DFT results

- amorphous In-Zn-O with In:Zn = 5:1, O atom (bonded to 3 In and 1 Zn at 2.07 to 2.33 Å), quenched structure 3, no defects: r²SCAN with semicore states (remark: such values missed their lab check; a learned potential made the glass) ¹⁷O quadrupolar coupling constant C_Q -1.96 MHz
- amorphous In₂O₃, O atom (bonded to 4 In; to 3 In without the defect; 2.65 Å from the defect) at interstitial H (charge -1; as a hydroxyl; nearest metals In at 2.6 Å, In at 2.7 Å, In at 2.7 Å, In at 2.9 Å and In at 3.5 Å): r2SCAN meta-GGA (remark: such values missed their lab check; a learned potential made the glass; it may ionize in a larger cell; metals trap two of the electrons, and in HSE06 such forms are almost never as stable as charge +1; includes a lasting rearrangement of the glass) ¹⁷O quadrupolar coupling constant C_Q -2.17 MHz, electric-field-gradient (EFG) asymmetry η 0.42
- amorphous In-Ga-Zn oxide (In:Ga:Zn = 3:1:1), O atom (bonded to 2 In and 1 Zn; to 3 In and 1 Zn without the defect; 1.72 Å from the defect) at an O vacancy (charge +2; the missing O was bonded to 2 In, 1 Ga and 1 Zn; nearest metals Zn at 2.3 Å, In at 2.5 Å, In at 2.7 Å, Ga at 2.9 Å and In at 3.1 Å): HSE06 on r²SCAN geometries (remark: such values missed their lab check; a learned potential made the glass; the sign means little, as η is near 1) ¹⁷O quadrupolar coupling constant C_Q 3.02 MHz
- In-Ga-Zn oxide (amorphous, 2:1:3 metal atomic ratio), O atom (bonded to 2 In and 2 Zn; to 3 In and 1 Zn without the defect; 3.90 Å from the defect) at interstitial H (charge +1; as a hydroxyl; nearest metals Zn at 2.2 Å, Zn at 2.4 Å, Zn at 2.4 Å, Zn at 2.5 Å and Zn at 3.2 Å): HSE06 on r²SCAN geometries (remark: such values missed their lab check; a learned potential made the glass; includes a lasting rearrangement of the glass) ¹⁷O quadrupolar coupling constant C_Q 1.56 MHz
- amorphous In-Zn-O with In:Zn = 1:5, O atom (bonded to 1 In and 3 Zn; 2.96 Å from the defect) (the higher in coupling of 2 such) at an O vacancy (charge +2; the missing O was bonded to 2 In and 2 Zn; nearest metals Zn at 2.3 Å, Zn at 2.4 Å, In at 2.4 Å, In at 2.7 Å and Zn at 2.9 Å): HSE06 on r²SCAN geometries (remark: such values missed their lab check; a learned potential made the glass; the sign means little, as η is near 1) ¹⁷O quadrupolar coupling constant C_Q -1.42 MHz
- In-Ga-Zn oxide (amorphous, 2:3:1 metal atomic ratio), O atom (bonded to 1 In, 2 Ga and 1 Zn at 1.88 to 2.22 Å), quenched structure 3, no defects: LAK on r²SCAN geometries (remark: such values missed their lab check; a learned potential made the glass) ¹⁷O quadrupolar coupling constant C_Q -2.10 MHz
- amorphous In-Ga-O with In:Ga = 2:1, O atom (bonded to 3 In; 3.89 Å from the defect) at interstitial H (charge -1; as H on metal; nearest metals In at 1.8 Å, In at 2.0 Å, In at 2.1 Å, Ga at 3.2 Å and In at 3.5 Å): HSE06 on r²SCAN geometries (remark: such values missed their lab check; a learned potential made the glass; usually not the lowest form at this charge) ¹⁷O quadrupolar coupling constant C_Q 5.22 MHz
- amorphous Ga-Zn-O with Ga:Zn = 2:1, O atom (bonded to 1 Ga and 2 Zn at 1.90 to 1.91 Å), quenched structure 6, no defects: r²SCAN with semicore states (remark: such values missed their lab check; a learned potential made the glass) ¹⁷O quadrupolar coupling constant C_Q 5.62 MHz
- amorphous Ga-Zn-O with Ga:Zn = 1:5, O atom (bonded to 4 Zn at 1.93 to 2.15 Å) (the higher in coupling of 2 such), quenched structure 5, no defects: r²SCAN with semicore states (remark: such values missed their lab check; a learned potential made the glass) ¹⁷O quadrupolar coupling constant C_Q -2.88 MHz
- amorphous In-Zn oxide (In:Zn = 1:3), O atom (bonded to 1 In and 3 Zn; 3.73 Å from the defect) at an O vacancy (charge +2; the missing O was bonded to 4 Zn; nearest metals Zn at 1.9 Å, Zn at 2.1 Å, Zn at 2.4 Å, Zn at 2.9 Å and Zn at 2.9 Å): LAK on r²SCAN geometries (remark: such values missed their lab check; a learned potential made the glass; the sign means little, as η is near 1) ¹⁷O quadrupolar coupling constant C_Q 2.39 MHz
- amorphous In-Ga-O with In:Ga = 3:1, O atom (bonded to 1 In and 2 Ga; 3.98 Å from the defect) at an O vacancy holding two H (charge 0; as two H on metals; the missing O was bonded to 3 In and 1 Ga; nearest metals In at 2.1 Å, Ga at 2.2 Å, In at 2.3 Å, In at 2.4 Å and In at 3.3 Å): r2SCAN meta-GGA (remark: such values missed their lab check; a learned potential made the glass) ¹⁷O quadrupolar coupling constant C_Q 4.40 MHz, electric-field-gradient (EFG) asymmetry η 0.36
- amorphous Ga-Zn-O with Ga:Zn = 5:1, O atom (bonded to 2 Ga and 1 Zn at 1.87 to 1.92 Å), quenched structure 4, no defects: r²SCAN with semicore states (remark: such values missed their lab check; a learned potential made the glass) ¹⁷O quadrupolar coupling constant C_Q 5.34 MHz
- amorphous In-Zn oxide (In:Zn = 2:1), O atom (bonded to 3 In and 1 Zn; 3.23 Å from the defect) at an O vacancy holding two H (charge +2; as one H on metal and a hydroxyl; the missing O was bonded to 4 In; nearest metals In at 2.1 Å, In at 2.3 Å, In at 2.3 Å, In at 2.7 Å and Zn at 3.7 Å): HSE06 on r²SCAN geometries (remark: such values missed their lab check; a learned potential made the glass) ¹⁷O quadrupolar coupling constant C_Q 3.10 MHz
- In-Ga-Zn oxide (amorphous, 1:3:2 metal atomic ratio), O atom (bonded to 2 In and 1 Ga; 2.89 Å from the defect) at an O vacancy holding one H (charge +1; as H on metal; the missing O was bonded to 2 In, 1 Ga and 1 Zn; nearest metals In at 2.0 Å, Zn at 2.1 Å, In at 2.4 Å, Ga at 3.0 Å and Ga at 3.3 Å): r2SCAN meta-GGA (remark: such values missed their lab check; a learned potential made the glass) ¹⁷O quadrupolar coupling constant C_Q 3.84 MHz, electric-field-gradient (EFG) asymmetry η 0.29
- In-Ga-Zn oxide (amorphous, 1:1:4 metal atomic ratio), O atom (bonded to 1 In and 3 Zn; 3.11 Å from the defect) at an O vacancy (charge +2; the missing O was bonded to 1 In and 2 Zn; nearest metals Zn at 1.9 Å, Zn at 2.2 Å, Zn at 2.6 Å, In at 3.0 Å and In at 3.4 Å): LAK on r²SCAN geometries (remark: such values missed their lab check; a learned potential made the glass) ¹⁷O quadrupolar coupling constant C_Q -1.62 MHz
- amorphous In-Zn oxide (In:Zn = 1:2), O atom (bonded to 2 In and 2 Zn; 2.84 Å from the defect) at interstitial H (charge -1; as H on metal; nearest metals Zn at 1.6 Å, Zn at 1.7 Å, Zn at 3.2 Å, Zn at 3.2 Å and Zn at 3.2 Å): HSE06 on r²SCAN geometries (remark: such values missed their lab check; a learned potential made the glass; usually not the lowest form at this charge) ¹⁷O quadrupolar coupling constant C_Q 0.59 MHz
- amorphous In-Ga-Zn oxide (In:Ga:Zn = 2:1:2), O atom (bonded to 2 In, 1 Ga and 1 Zn; 3.51 Å from the defect) at interstitial H (charge -1; as a hydroxyl; nearest metals Zn at 2.5 Å, In at 2.8 Å, In at 3.0 Å, In at 3.1 Å and Zn at 3.2 Å): HSE06 on r²SCAN geometries (remark: such values missed their lab check; a learned potential made the glass; metals trap two of the electrons, and in HSE06 such forms are almost never as stable as charge +1) ¹⁷O quadrupolar coupling constant C_Q -1.91 MHz
- In-Ga-Zn oxide (amorphous, 1:4:1 metal atomic ratio), O atom (bonded to 2 Ga and 2 Zn at 1.87 to 2.39 Å), quenched structure 8, no defects: LAK on r²SCAN geometries (remark: such values missed their lab check; a learned potential made the glass) ¹⁷O quadrupolar coupling constant C_Q 4.32 MHz
- amorphous In-Ga-O with In:Ga = 1:5, O atom (bonded to 1 In and 2 Ga; 2.18 Å from the defect) at an O vacancy (charge 0; the missing O was bonded to 4 Ga; nearest metals Ga at 1.9 Å, Ga at 1.9 Å, Ga at 2.4 Å, Ga at 2.8 Å and Ga at 3.1 Å): r2SCAN meta-GGA (remark: such values missed their lab check; a learned potential made the glass; includes a lasting rearrangement of the glass; the sign means little, as η is near 1) ¹⁷O quadrupolar coupling constant C_Q 3.74 MHz, electric-field-gradient (EFG) asymmetry η 0.94
- In-Ga-Zn oxide (amorphous, 10:1:1 metal atomic ratio), O atom (of a hydroxyl; neighbours In at 2.16 Å (which has 5 O), In at 2.29 Å (6 O), In at 2.46 Å (6 O); H at 0.972 Å; 0.97 Å from the defect) at interstitial H (charge +1; as a hydroxyl; nearest metals In at 2.7 Å, In at 2.7 Å, In at 2.7 Å, In at 3.2 Å and In at 3.2 Å): r2SCAN meta-GGA (remark: such values missed their lab check; a learned potential made the glass; the structure isn't a minimum in HSE06) ¹⁷O quadrupolar coupling constant C_Q -6.44 MHz, electric-field-gradient (EFG) asymmetry η 0.11
- amorphous In-Ga-O with In:Ga = 1:1, O atom (bonded to 2 In and 1 Ga at 1.86 to 2.27 Å), quenched structure 5, no defects: r²SCAN with semicore states (remark: such values missed their lab check; a learned potential made the glass) ¹⁷O quadrupolar coupling constant C_Q 5.08 MHz
- amorphous Ga₂O₃, O atom (bonded to 3 Ga; 3.26 Å from the defect) at an O vacancy holding one H (charge -1; as H on metal; the missing O was bonded to 3 Ga; nearest metals Ga at 1.7 Å, Ga at 1.9 Å, Ga at 2.1 Å, Ga at 3.1 Å and Ga at 3.3 Å): LAK on r²SCAN geometries (remark: such values missed their lab check; a learned potential made the glass; metals trap two of the electrons; includes a lasting rearrangement of the glass) ¹⁷O quadrupolar coupling constant C_Q 4.54 MHz
- amorphous In-Ga oxide (In:Ga = 1:2), O atom (bonded to 1 In and 2 Ga; to 2 In and 1 Ga without the defect; 1.54 Å from the defect) at an O vacancy (charge +2; the missing O was bonded to 3 Ga; nearest metals Ga at 2.1 Å, Ga at 2.4 Å, Ga at 2.5 Å, In at 3.2 Å and Ga at 3.3 Å): r2SCAN meta-GGA (remark: such values missed their lab check; a learned potential made the glass) ¹⁷O quadrupolar coupling constant C_Q 5.09 MHz, electric-field-gradient (EFG) asymmetry η 0.53
- amorphous InGaZnO₄, O atom (bonded to 1 Ga and 2 Zn; 2.55 Å from the defect) at an O vacancy holding one H (charge -1; as H on metal; the missing O was bonded to 2 In, 1 Ga and 1 Zn; nearest metals In at 1.8 Å, Zn at 1.9 Å, Ga at 2.3 Å, In at 2.6 Å and Zn at 3.0 Å): HSE06 on r²SCAN geometries (remark: such values missed their lab check; a learned potential made the glass; it may ionize in a larger cell; metals trap two of the electrons, and in HSE06 such forms are almost never as stable as charge +1) ¹⁷O quadrupolar coupling constant C_Q 5.54 MHz
- amorphous In-Ga-Zn oxide (In:Ga:Zn = 5:1:3), O atom (bonded to 4 In at 2.06 to 2.36 Å), defect-free, quenched sample 6: r²SCAN with semicore states (remark: such values missed their lab check; a learned potential made the glass) ¹⁷O quadrupolar coupling constant C_Q 1.55 MHz
- amorphous In-Zn-O with In:Zn = 1:1, O atom (bonded to 2 In and 1 Zn; to 2 In and 2 Zn without the defect; 3.47 Å from the defect) at an O vacancy with one H 2.0 Å away (charge -1; as H on metal; the missing O was bonded to 1 In and 3 Zn; the metals nearest to the vacant site are In at 1.6 Å, Zn at 1.9 Å, Zn at 2.1 Å, Zn at 2.6 Å and Zn at 3.3 Å): r2SCAN meta-GGA (remark: such values missed their lab check; a learned potential made the glass; it may ionize in a larger cell; metals trap two of the electrons, and in HSE06 such forms are almost never as stable as charge +1) ¹⁷O quadrupolar coupling constant C_Q 4.50 MHz, electric-field-gradient (EFG) asymmetry η 0.67
- In-Ga-Zn oxide (amorphous, 1:1:2 metal atomic ratio), O atom (bonded to 2 In and 1 Ga; 2.69 Å from the defect) at an O vacancy holding one H (charge +1; as H on metal; the missing O was bonded to 2 In and 2 Zn; nearest metals Zn at 1.7 Å, In at 2.2 Å, In at 2.5 Å, Zn at 2.7 Å and Ga at 3.2 Å): HSE06 on r²SCAN geometries (remark: such values missed their lab check; a learned potential made the glass) ¹⁷O quadrupolar coupling constant C_Q 5.11 MHz
- In-Ga-Zn oxide (amorphous, 3:1:2 metal atomic ratio), O atom (bonded to 2 In, 1 Ga and 1 Zn; 3.04 Å from the defect) at interstitial H (charge -1; as H on metal; nearest metals Zn at 1.7 Å, In at 1.8 Å, In at 2.8 Å, In at 2.8 Å and Ga at 3.4 Å): r2SCAN meta-GGA (remark: such values missed their lab check; a learned potential made the glass; usually not the lowest form at this charge) ¹⁷O quadrupolar coupling constant C_Q 1.55 MHz, electric-field-gradient (EFG) asymmetry η 0.72
- In-Ga-Zn oxide (amorphous, 4:1:1 metal atomic ratio), O atom (bonded to 3 In; 3.94 Å from the defect) at interstitial H (charge -1; as H on metal; nearest metals Zn at 1.8 Å, In at 1.8 Å, Zn at 3.2 Å, Ga at 3.4 Å and Ga at 3.7 Å): r2SCAN meta-GGA (remark: such values missed their lab check; a learned potential made the glass; usually not the lowest form at this charge; includes a lasting rearrangement of the glass) ¹⁷O quadrupolar coupling constant C_Q 4.03 MHz, electric-field-gradient (EFG) asymmetry η 0.53
- amorphous Ga-Zn-O with Ga:Zn = 1:1, O atom (bonded to 2 Ga and 1 Zn; 2.75 Å from the defect) at an O vacancy holding two H (charge 0; as two H on metals; the missing O was bonded to 2 Ga and 1 Zn; nearest metals Ga at 1.8 Å, Zn at 2.0 Å, Zn at 3.0 Å, Zn at 3.1 Å and Ga at 3.2 Å): r2SCAN meta-GGA (remark: such values missed their lab check; a learned potential made the glass; includes a lasting rearrangement of the glass) ¹⁷O quadrupolar coupling constant C_Q 4.86 MHz, electric-field-gradient (EFG) asymmetry η 0.52
- In-Ga-Zn oxide (amorphous, 1:2:1 metal atomic ratio), O atom (bonded to 1 In, 2 Ga and 1 Zn; 3.43 Å from the defect) at interstitial H (charge +1; as a hydroxyl; nearest metals Ga at 2.3 Å, In at 2.6 Å, Ga at 2.8 Å, Ga at 2.8 Å and Ga at 2.9 Å): LAK on r²SCAN geometries (remark: such values missed their lab check; a learned potential made the glass) ¹⁷O quadrupolar coupling constant C_Q 2.01 MHz
- amorphous Ga-Zn-O with Ga:Zn = 1:2, O atom (bonded to 1 Ga and 3 Zn; 3.32 Å from the defect) at interstitial H (charge -1; as a hydroxyl; nearest metals Zn at 2.5 Å, Ga at 2.5 Å, Zn at 2.6 Å, Zn at 2.7 Å and Zn at 3.0 Å): LAK on r²SCAN geometries (remark: such values missed their lab check; a learned potential made the glass; metals trap two of the electrons, and in HSE06 such forms are almost never as stable as charge +1; includes a lasting rearrangement of the glass) ¹⁷O quadrupolar coupling constant C_Q -2.79 MHz